DFT results

cubic rocksalt (B1) AlN with 16.7% scandium substitution on the cation sublattice, fully relaxed Al$_{40}$Sc$_{8}$N$_{48}$ supercell, one special quasi-random structure; PBEsol (remark: the same calculation in r2SCAN+rVV10 missed its lab check); energy referenced to the wurtzite polymorph: 92.1 meV per formula unit
baddeleyite (ZrO$_{2}$), Os atom occupying a Zr lattice site, net spin moment: 0 μB for charge -2, 1 μB for charge -3, metastable defect configuration for charge -2; HISS (remark: a lower electronic state was found; one charge is never the lowest (negative U); such values missed their lab check); vertical photoionization energy for electron emission from charge state -3: 2.74 eV
La3GaBr3 (Pm-3m), r2SCAN structure; PBEsol (remark: without dispersion, so weakly bound layers or chains may lie too far apart); ρ₀λ figure of merit in the constant-mean-free-path approximation: 48.1 ×10⁻¹⁶ Ω m²
Fe (Im-3m), in tension along [100], other stresses relaxed; r²SCAN (remark: functionals differ widely for this metal); true stress in tension at 15% strain: 8.95 GPa; true stress in tension at 16.2% strain: 8.83 GPa; true stress in tension at 17.5% strain: 8.55 GPa
gas-phase dissociative ionization e⁻ + CH2=CMeCOOMe → CH3C(CH2)C(O)OCH2 + H⁺ + 2 e⁻, parent molecule: methyl methacrylate; ωB97M-V//ωB97X-D3(BJ) (remark: a structure keeps a stray imaginary mode); thermodynamic energy threshold E$_{thr}$ at 0 K: 17.63 eV
gas-phase dissociative ionization e⁻ + ZnCl(NMe2) → Zn(NMe2) + Cl⁺ + 2 e⁻; r2SCAN-D4//ωB97X-D3(BJ) (remark: not checked against measurements); thermodynamic energy threshold E$_{thr}$ at 0 K: 17.56 eV
gas-phase dissociation HfCl3(NMe2) → HfCl2(NMe2) + Cl; ωB97M-V//ωB97X-D3(BJ) (remark: not checked against measurements); bond dissociation energy D_0: 5.31 eV
clean (0001) facet of Ru, tetrakis(dimethylamido)hafnium adsorbed on a full inhibitor layer of 1,3-dimethylimidazol-2-ylidene (bound by IMe → C5H7N2* + ½ H2; 3.8 per nm²), at a gas pressure of 10 Pa, in a 1.57 nm² simulation cell; transition-state theory on rev-vdW-DF2//r2SCAN+rVV10 (remark: not checked against measurements; with estimated vibrations); log10 θ$_{eq}$ of the intact molecule at 250 °C, neglecting reactions: -10.4
the gas-phase dissociative electron attachment e⁻ + Al(nPr)Cl2 → AlCl2⁻ + nPr; B2GP-PLYP-D3(BJ)//ωB97X-D3(BJ) (remark: not checked against measurements); thermodynamic energy threshold E$_{thr}$ at 0 K: 1.06 eV
F-covered diamond(100) at 19.8 F atoms/nm², starting from the clean (2×1) symmetric-dimer surface, removal of one surface atom as CF3(g), 1.01 nm² surface cell; r2SCAN+rVV10 (remark: not checked against measurements; a rebuilt layer, which a real surface needn't reach; an upper bound; r2SCAN+rVV10's magnetism here may be an artefact; this coverage is unstable against its neighbours, or a lower structure was missed); lowest removal energy found among the sites, with any ligands supplied by the surface: 1.13 eV
α-Al$_{2}$O$_{3}$ (R-3c, rhombohedral), Sb atom occupying an Al lattice site, charge +1, spin 1/2, about C3 symmetry, nucleus: O with 4 Al at 1.84 to 2.00 Å, 4.2 Å from the atom with the most spin, mean of 3 alike; HSE06 (remark: this charge is never the stable one); Fermi contact hyperfine coupling a$_{iso}$ of ¹⁷O: -6.07 MHz; ¹⁷O anisotropic hfi parameter (A∥ − a)/2: -1.23 MHz; ∫(ρ↑ − ρ↓) dV over the atom's Voronoi cell: 0.007 electrons; s-orbital spin population in the atom's PAW sphere: 0.001 electrons; local p-channel spin population (PAW-sphere projection): 0.005 electrons
bare Mo(110), O atom (bonded to 3 Mo of the surface) of reacted MeSO3H (split into CH3OS (on Mo), O (on Mo) and OH (on Mo)), coverage 0.89 per nm²; r2SCAN+rVV10 (remark: other products may be lower); minimum adsorbate–substrate bond length d(O–Mo): 2.00 Å; largest O(adsorbate)–Mo(surface) bond distance: 2.13 Å; vertical position with respect to the top non-H surface atom prior to adsorption: 1.2 Å